Simulation summary

Q: What does PBEsol give for NaBiS2 in P4/mmm (at 2 GPa)?
A: The volume is 21.7 Å³/atom.

Q: What does PBEsol+D3(BJ) give for rhombohedral ordered In0.5Al1.5O3 in R3 (biaxial ε_∥ = -2%, (0001) plane)?
A: The volume is 9.1 Å³/atom.